We ran DFT (r2SCAN) on interstitial C (C_i) diffusion in tungsten (W) [Im-3m, cubic] (rate-limiting transition state for 3D diffusion, C adjacent to 4 W) and found that its energy ħω of the lower of the two C modes transverse to the diffusion path (frozen lattice) is 88 meV and its higher C vibrational frequency ħω normal to the jump path in a rigid host lattice is 88 meV. We ran B2GP-PLYP-D3(BJ)//ωB97X-D3(BJ) on gaseous Ru(allyl)Br(CO)3 (name: (allyl)bromotricarbonylruthenium) (remark: not checked against measurements) and found that its vertical ionization potential is 8.88 eV, its AIE is 8.47 eV, its adiabatic electron affinity (rearranged anion) is 1.23 eV and its VDE (rearranged anion) is 2.75 eV. We ran optB88-vdW//r²SCAN+rVV10 on the reaction [C5H7O2]* + Mo(C6H6)2 → [C5H7O2]Mo(C6H6)* + C6H6 at a full inhibitor layer of acetylacetone (enol) (bound by Hacac + NH2* → C5H7O2* + NH3; 3.4 per nm²), less one molecule per cell, on a-Si3N4 with an areal density of 4.3 per nm² for NH2 and 4.3 per nm² for NH (A = 1.16 nm² per cell) (remark: not checked against measurements; a structure isn't fully relaxed; from a constrained structure, not a true saddle; its edge-sharing tetrahedra may be unusually reactive; one patch of a glass that a learned potential made; the slab has a lower form) and found that its transition-state level, with the zero of energy at the separated reactants is 0.29 eV. When an O2 molecule at an interstitial site in amorphous InGaZnO with an In:Ga:Zn ratio of 2:1:2 is calculated with hybrid DFT (HSE06) (remark: a learned potential made the glass; not checked against measurements, and a related check on crystals missed), the standard deviation among sites neighboring voids of the 0/-2 charge-state transition level is 0.22 eV, the standard deviation among sites neighboring voids of the 0/-1 charge-state transition level is 0.21 eV and the standard deviation among sites neighboring voids of the -1/-2 charge-state transition level is 0.24 eV.